| Formula | Space group | Case | Theory | Result |
|---|---|---|---|---|
| magnesium silicon phosphide | P3m1, #156 | - | DFT-PBE | formation energy from the elements -0.23 eV atom⁻¹ |
| PbCdF4 | P4/mmm, #123 | uniaxial strain ε = +1.5% along [110] | SevenNet-l3i5 (machine-learned potential) | energy relative to the unstrained structure 1.036 meV atom⁻¹; axial stress under uniaxial loading (tensile positive) 1.412 GPa |
| BaZrPI | R3m, #160 | (10-10) plane strained biaxially by -1.6% | DFT-PBEsol | volume per atom 27.7 Å³/atom |
| Cu2NbN2Br | P-6m2, #187 | (10-10) plane strained biaxially by +4.5% | DFT-PBE | near-Fermi-level density of states (DOS, window half-width ≈ 0.2 eV) 0.745 states/eV per atom |